Calculated properties

formula  case  method  remark  quadrupole coupling C_Q of ⁷¹Ga [MHz]
amorphous Ga-Zn oxide (Ga:Zn = 5:1)  Ga atom (bonded to 4 O; 3.76 Å from the defect) at interstitial H (charge +1; as a hydroxyl; nearest metals Ga at 2.3 Å, Zn at 2.4 Å, Zn at 2.8 Å, Ga at 3.0 Å and Ga at 3.3 Å)  HSE06 on r²SCAN geometries  such values missed their lab check; a learned potential made the glass  18.3